Calculated properties

## zinc-blende CuCl [F4̄3m, cubic]
BLYP results
E_f: -0.50 eV/atom
experiment: formation enthalpy = -137.2 kJ/mol, or -0.711 eV/atom (nantokite, 298 K)